Computed values

| Formula | Space group | System | Functional | True tensile stress σ at ε = 1% [GPa] | True tensile stress σ at ε = 2.5% [GPa] | True tensile stress σ at ε = 5% [GPa] | True tensile stress σ at ε = 7.5% [GPa] | True tensile stress σ at ε = 10% [GPa] | True tensile stress σ at ε = 12.5% [GPa] |
|---|---|---|---|---|---|---|---|---|---|
| InP | F-43m | periodically ordered alloy containing 1 Sn_In per 8 In lattice sites, cell formula In7SnP8, SG F-43m, charge 0, tensile axis [111], other σij = 0 | DFT-r2SCAN | 0.65 | 1.84 | 4.01 | 6.15 | 8.10 | 9.71 |